DFT results

RuLa₂Ca (C2/m), (100)-oriented surface, 18.8-Å-thick slab by HSE → work function φ 2.67 eV
BaAg2 (P6/mmm), (11-20) surface, 14.4 Å film by DFT-LDA → work function φ 3.29 eV